Simulation summary

I4/mcm W5Si3(100) on Ia-3 Sc2O3(100)
functional: r2SCAN+rVV10
minimum interfacial distance: 1.91 Å
interfacial dipole: 2.46 eV

cubic BeSe(100) with a hexagonal NbSe2(0001) overlayer, coincidence cell 3
functional: r2SCAN+rVV10
minimum interfacial distance: 2.26 Å
interfacial dipole: -0.0529 eV

cubic MgSe(100) with a tetragonal MnIr(101) overlayer
functional: r2SCAN+rVV10
minimum interfacial distance: 2.59 Å
interfacial dipole: 1.63 eV

trigonal SrZn2P2(0001) with a hexagonal AuSn(10-10) overlayer
functional: r2SCAN+rVV10
minimum interfacial distance: 2.59 Å
interfacial dipole: -0.158 eV

trigonal BaMg2P2(10-11) with a fcc Au(110) overlayer, coincidence cell 3
functional: r2SCAN+rVV10
minimum interfacial distance: 2.44 Å
interfacial dipole: 2.22 eV

Fm-3m Au(111) on P-3c1 Mg4Ta2O9(0001), fit 2
functional: r2SCAN+rVV10
minimum interfacial distance: 2.70 Å
interfacial dipole: 0.725 eV

cubic Ge(100) with a cubic SrZrO3(100) overlayer
functional: r2SCAN+rVV10
minimum interfacial distance: 1.97 Å
interfacial dipole: -3.42 eV

Fm-3m Co(111) on P63/mmc MnTe(10-12)
functional: r2SCAN+rVV10
minimum interfacial distance: 2.56 Å
interfacial dipole: 1.31 eV